Simulation summary

Within DFT (r2SCAN), Al-site P at the [1-10] symmetric tilt Σ3 (112) grain boundary in CsCl-type RuAl (Al-site substitution at the site of greatest compression, GB area per solute 0.87 nm²) (remark: not checked against measurements; the host has moments that may be an artifact) is found to have a segregation energy from a substitutional site in bulk RuAl (negative if bound) of 0.14 eV.
Within DFT (r2SCAN), Si substituting for Al at the coincidence interface of RuAl(110) with N-terminated TiN(111) (substituting on the most compressed Al site, one solute atom per 1.64 nm², matched at 13:21 surface cells, rotated by 11.3°, TiN strained by 1.7% and -1.2%) (remark: not checked against measurements; an idealized interface, with no sites tried inside the TiN) is found to have a segregation energy from a substitutional site in bulk RuAl (negative if bound) of 1.02 eV.
Within DFT (r2SCAN), P substituting for Ru at the metastable form of the coincidence interface of RuAl(110) with O-terminated α-quartz SiO2(0001) (most open Ru site, solute density 1/1.26 nm⁻², coincidence cell 10:6, twist 0°, ε(SiO2) = 1.1%, -1%) (remark: not checked against measurements; an idealized interface, with no sites tried inside the SiO2; the partner has distorted; the clean interface may be only metastable; the host has moments that may be an artifact; the interface was relaxed in a higher electronic state) is found to have a segregation energy from a substitutional site in bulk RuAl (negative if bound) of -3.84 eV.
Si substituting for Al at the coincidence interface of RuAl(110) with Si-terminated 3C-SiC(111) (interfacial solute density of one atom per 1.64 nm², 13:20 surface cells in coincidence at 16.1°, SiC side strained by 0.8% and -1.3%) was studied in RPBE (remark: not checked against measurements; an idealized interface, with no sites tried inside the SiC), where its segregation energy from a substitutional site in bulk RuAl (negative if bound) (most stable site) equals -0.17 eV.
Ru-site Si at the commensurate RuAl(110)/TaN(0001) heterointerface, with TaN in the WC structure type and Ta-terminated (Ru-site substitutional solute 1.5 Å off the interface plane, 1 solute per 1.51 nm², 6:10 surface-cell ratio, 24.7° in-plane rotation, TaN under 1.6% and -0.5% strain) was studied in DFT (r2SCAN) (remark: not checked against measurements; an idealized interface, with no sites tried inside the TaN; the solute has traded sites with a host atom; the solute relaxes over 1 Å off that site), where its segregation energy from a substitutional site in bulk RuAl (negative if bound) equals -0.64 eV.